First-principles data

BiBr$_{12}$La$_{7}$ (R$\bar{3}$m); r2SCAN+rVV10; 400–700 nm absorption cross section per volume of a sphere in water in the small-particle limit: 13 μm²/μm³; 700–1350 nm absorption cross section per volume of a sphere in water in the small-particle limit: 14 μm²/μm³
MgZrPtZn (F-43m); r2SCAN; 400–700 nm absorption cross section per volume of a sphere in water in the small-particle limit: 17 μm²/μm³; 700–1350 nm absorption cross section per volume of a sphere in water in the small-particle limit: 4.3 μm²/μm³
Ba$_{2}$In$_{5}$Mg$_{3}$ (P$\bar{4}$m2); r2SCAN; 400–700 nm absorption cross section per volume of a sphere in water in the small-particle limit: 17 μm²/μm³; 700–1350 nm absorption cross section per volume of a sphere in water in the small-particle limit: 5.7 μm²/μm³
Al$_{4}$BPt (I4$_{1}$/amd); r2SCAN; 400–700 nm absorption cross section per volume of a sphere in water in the small-particle limit: 9.5 μm²/μm³; 700–1350 nm absorption cross section per volume of a sphere in water in the small-particle limit: 9.9 μm²/μm³
CaGe$_{2}$Rh (Cmcm); r2SCAN; 400–700 nm absorption cross section per volume of a sphere in water in the small-particle limit: 25 μm²/μm³; 700–1350 nm absorption cross section per volume of a sphere in water in the small-particle limit: 7.2 μm²/μm³
Nb3W2Mo2 (P-1); r2SCAN; 400–700 nm absorption cross section per volume of a sphere in water in the small-particle limit: 11 μm²/μm³; 700–1350 nm absorption cross section per volume of a sphere in water in the small-particle limit: 3.8 μm²/μm³
AuCuPtSc (I$\bar{4}$m2); r2SCAN; 400–700 nm absorption cross section per volume of a sphere in water in the small-particle limit: 12 μm²/μm³; 700–1350 nm absorption cross section per volume of a sphere in water in the small-particle limit: 5.1 μm²/μm³
Sr2SbAs2 (P4/mbm); r2SCAN+rVV10; 400–700 nm absorption cross section per volume of a sphere in water in the small-particle limit: 16 μm²/μm³; 700–1350 nm absorption cross section per volume of a sphere in water in the small-particle limit: 11 μm²/μm³
Fe2Sc3B2N3 (I4/mmm); r2SCAN; 400–700 nm absorption cross section per volume of a sphere in water in the small-particle limit: 13 μm²/μm³; 700–1350 nm absorption cross section per volume of a sphere in water in the small-particle limit: 8.2 μm²/μm³
LaNiIn2 (Cmcm); r2SCAN; 400–700 nm absorption cross section per volume of a sphere in water in the small-particle limit: 16 μm²/μm³; 700–1350 nm absorption cross section per volume of a sphere in water in the small-particle limit: 5.2 μm²/μm³
Al$_{3}$Co$_{4}$Ti (I4/mmm); r2SCAN; 400–700 nm absorption cross section per volume of a sphere in water in the small-particle limit: 11 μm²/μm³; 700–1350 nm absorption cross section per volume of a sphere in water in the small-particle limit: 6.3 μm²/μm³
Sr2Pt7ZnP3 (I-4m2); r2SCAN; 400–700 nm absorption cross section per volume of a sphere in water in the small-particle limit: 19 μm²/μm³; 700–1350 nm absorption cross section per volume of a sphere in water in the small-particle limit: 4.1 μm²/μm³